First-principles data

TiNbRu2 (110) (space group P4/mmm, #123), slab thickness = 4.3 Å
functional: HSE06 hybrid DFT
remark: doubtful: it includes the strain energy of another functional's geometry
surface energy: 2.4 J/m2

perovskite YGaO3 (space group Pnma), (100) surface, 8.3 Å film
functional: r2SCAN+D3(BJ)-ATM
surface energy: 1.6 J/m2

LaIrIn4 (space group Pmma), (001) surface, 7.4 Å film
functional: GGA-PBEsol
surface energy: 1.0 J/m2

Sc4GeO8 (space group C2/m), (100) surface, 10.1 Å film
functional: DFT-LDA
remark: doubtful: it includes the strain energy of another functional's geometry
surface energy: 1.1 J/m2

SnGeBi2Se5 (010) (space group Cm, #8), slab thickness = 11.6 Å
functional: DFT-LDA
remark: doubtful: it includes the strain energy of another functional's geometry
surface energy: 0.3 J/m2

Ag2TlAsS4 (010) (space group I222, #23), slab thickness = 10.1 Å
functional: r2SCAN meta-GGA
surface energy: 0.2 J/m2

CaIr4Si2 (001) (space group P42/mnm, #136), slab thickness = 3.8 Å
functional: PET-OMat-S (machine-learned potential)
surface energy: 1.8 J/m2

Ag2Zn2Sn (space group P4/mbm), (101) surface, 10.7 Å film
functional: GGA-PBEsol
surface energy: 0.8 J/m2

SrCa2Pd2 (100) (space group P4/mbm, #127), slab thickness = 15.8 Å
functional: WC
remark: doubtful: it includes the strain energy of another functional's geometry
surface energy: 0.8 J/m2

Fe6Co5Ni (10-10) (space group P-3m1, #164), slab thickness = 10.3 Å
functional: HSE06 hybrid DFT
remark: doubtful: it includes the strain energy of another functional's geometry
surface energy: 2.7 J/m2

Pd6Ga8Al (10-11) (space group R-3, #148), slab thickness = 11.7 Å
functional: MACE-MPA-0 (machine-learned potential)
surface energy: 1.0 J/m2

RhNi3 (111) (space group Pm-3m, #221), slab thickness = 8.2 Å
functional: vdW-DF-cx
remark: doubtful: it includes the strain energy of another functional's geometry
surface energy: 2.6 J/m2

half-Heusler VRuSb (110), slab thickness = 12.7 Å
functional: HISS
remark: doubtful: it includes the strain energy of another functional's geometry
surface energy: 1.9 J/m2

ordered InP0.8Sb0.2 (010) (space group Imm2, #44), slab thickness = 10.6 Å
functional: HSE06 hybrid DFT
surface energy: 0.6 J/m2

Ba2CaMoO6 (space group C2/m), (010) surface, 5.9 Å film
functional: r2SCAN meta-GGA
remark: doubtful
surface energy: 1.0 J/m2

Sc4AsS3 (100) (space group I4/mmm, #139), slab thickness = 7.8 Å
functional: PET-OMAD-S (machine-learned potential)
surface energy: 0.6 J/m2

Ni5As2 (space group Ibam), (010) surface, 11.2 Å film
functional: HSE12s
remark: doubtful: it includes the strain energy of another functional's geometry
surface energy: 1.6 J/m2

NiAgCu3 (11-20) (space group R3m, #160), slab thickness = 3.9 Å
functional: r2SCAN+rVV10
remark: doubtful: it includes the strain energy of another functional's geometry
surface energy: 1.8 J/m2

CaAg2Zn2 (space group I4/mmm), (100) surface, 4.2 Å film
functional: r2SCAN meta-GGA
surface energy: 0.9 J/m2

Mg4In2N (110) (space group I41/amd, #141), slab thickness = 7.7 Å
functional: r2SCAN+rVV10
surface energy: 1.2 J/m2

WGeAs (110) (space group C2/m, #12), slab thickness = 12.1 Å
functional: GGA-PBEsol
surface energy: 1.7 J/m2

SrMg2InSn (space group I4mm), (100) surface, 4.7 Å film
functional: HSE06 hybrid DFT
remark: doubtful: it includes the strain energy of another functional's geometry
surface energy: 0.8 J/m2

Ti4SiC2Sb (space group P-6m2), (11-20) surface, 6.2 Å film
functional: r2SCAN+SOC
remark: doubtful: it includes the strain energy of another functional's geometry
surface energy: 1.9 J/m2

ordered Mg2.5Zn0.5Cu2 (110) (space group P4/mmm, #123), slab thickness = 8.8 Å
functional: WC
remark: doubtful: it includes the strain energy of another functional's geometry
surface energy: 1.2 J/m2

LaAgGa2Al (space group I-4m2), (100) surface, 6.4 Å film
functional: SevenNet-0 (machine-learned potential)
surface energy: 0.9 J/m2

hexagonal LiIO3 (10-10), slab thickness = 9.4 Å
functional: vdW-DF-C09
remark: doubtful: it includes the strain energy of another functional's geometry
surface energy: 0.9 J/m2

V4MoPt5 (110) (space group P4/mmm, #123), slab thickness = 3.8 Å
functional: vdW-DF-C09
remark: doubtful: it includes the strain energy of another functional's geometry
surface energy: 3.1 J/m2

Ga2PBi (110) (space group I-42d, #122), slab thickness = 10.4 Å
functional: WC
remark: doubtful: it includes the strain energy of another functional's geometry
surface energy: 0.6 J/m2

Rh2Pd3 (10-11) (space group R-3m, #166), slab thickness = 9.4 Å
functional: PET-OMat-S (machine-learned potential)
surface energy: 1.8 J/m2

Mg4MnPd5 (110) (space group P4/mmm, #123), slab thickness = 4.3 Å
functional: GGA-PBEsol
remark: not the ground state
surface energy: 1.3 J/m2

GaS (100) (space group Pnnm, #58), slab thickness = 10.4 Å
functional: AM05
remark: doubtful: it includes the strain energy of another functional's geometry
surface energy: 0.1 J/m2

MgZrSn (100) (space group P4/nmm, #129), slab thickness = 10.2 Å
functional: r2SCAN meta-GGA
surface energy: 1.3 J/m2